Simulation summary

crystal	symmetry	case	functional	result
VW4Mo2	P-1	-	r2SCAN	ε2^inter(0.5 eV) 29; ε2^inter(0.75 eV) 26; ε2^inter(1 eV) 36; ε2^inter(1.25 eV) 34; ε2^inter(1.5 eV) 31; ε2^inter(2 eV) 26
Ag2GaAlTe4	I-4	-	r²SCAN+rVV10	electron DOS effective mass 0.12 m₀; effective conduction band density of states (300 K) 1.1e+18 per cm³; CB1–CB2 separation 0.93 eV; effective hole mass 0.48 m₀; valence band DOS mass 0.52 m₀; VB effective density of states at room temperature 9.4e+18 per cm³
La2BiAs3	Imm2	-	r²SCAN+rVV10	electron DOS effective mass 0.49 m₀; effective conduction band density of states (300 K) 8.7e+18 per cm³; CB1–CB2 separation 0.67 eV; effective hole mass 0.39 m₀; valence band DOS mass 0.53 m₀; VB effective density of states at room temperature 9.6e+18 per cm³
LaAcTh2Sb4	P2/m	-	r²SCAN+rVV10	ε2^inter(0.5 eV) 1.6; ε2^inter(0.75 eV) 0.80; ε2^inter(1 eV) 0.60; ε2^inter(1.25 eV) 1.0; ε2^inter(1.5 eV) 4.0; ε2^inter(2 eV) 6.4
Nb4NiSi	I422	-	r2SCAN	Nb-4d N(EF) per eV per Nb atom 0.88; Ni-3d N(EF) per eV per Ni atom 0.65; Si-3p N(EF) per eV per Si atom 0.11
Nd(HF)(BF4)2F	P2_1/m	-	r2SCAN	electron DOS effective mass 4.5 m₀; effective conduction band density of states (300 K) 2.4e+20 per cm³; CB1–CB2 separation 0.11 eV; effective hole mass 5.6 m₀; valence band DOS mass 9.8 m₀; VB effective density of states at room temperature 7.7e+20 per cm³
Y2Ni4As3P	P-4m2	-	r2SCAN	DOS at the Fermi level 0.32 per eV per atom
NaLiCu2Cl4	I-42m	-	r2SCAN	electron DOS effective mass 0.40 m₀; effective conduction band density of states (300 K) 6.4e+18 per cm³; CB1–CB2 separation 1.85 eV; effective hole mass 4.8 m₀; valence band DOS mass 11 m₀; VB effective density of states at room temperature 9.5e+20 per cm³
BaCaAu2P2	P-3m1	-	r2SCAN	N(EF) with SOC 0.07 per eV per atom
SrIn6Sn	Cmmm	-	r2SCAN	formation enthalpy -0.17 eV per atom
Cd2SnGeAs4	I-4	-	r²SCAN+rVV10	EFG tensor eigenvalue Vzz for Sn -0.23 ×10²¹ V/m²; quadrupole asymmetry parameter for tin 0.00; EFG tensor eigenvalue Vzz for Ge 0.32 ×10²¹ V/m²; quadrupole asymmetry parameter for germanium 0.00; size of the Ge NMR quadrupolar coupling CQ 1.49 MHz; Ge NQR frequency ν_NQR (highest line) 0.249 MHz
YNi4In8	I4/mmm	-	r2SCAN	occupation n_5p per In atom 2.2; EF-referenced center of mass of the occupied In 5p partial DOS -3.91 eV
K2RaMnV2O8	P-3m1	-	r²SCAN+U	me* 3.60 m₀
K4Np3MoO12	C2/m	Mössbauer hyperfine parameters of 237Np	r2SCAN	⟨δ⟩ relative to NpAl2 -51 mm/s
C2H7B7ClIP2	P21/c	-	r²SCAN+rVV10	occupation n_2p per C atom 3.3; occupation n_1s per H atom 0.8; H 1s-band center vs. VBM (occupied states) -4.57 eV; occupation n_2p per B atom 2.3; occupation n_3p per P atom 2.9; occupation n_5p per I atom 5.1
C17H12F3NO2	P-1	-	r²SCAN+rVV10	energy offset between the first and second valence bands 0.07 eV